Simulation summary

Q: What does ωB97M-V/SMD//B3LYP-D4 with no outer waters give for aqueous [Cu(C10H13N2O8)(H2O)]²⁻ (distorted tetrahedral, singlet, ligand bound by 1 amine N and 2 carboxyl O, protonated at amine N; ligand, in any protonation state: ethylenediaminetetraacetate)?
A: The partial charge on Cu from IAO population analysis is 0.73 e, the intrinsic atomic orbital charge on the ethylenediaminetetraacetate ligand is -2.66 e, the net charge on the water ligand from IAO population analysis is -0.08 e and the highest IAO charge on any H atom is 0.385 e.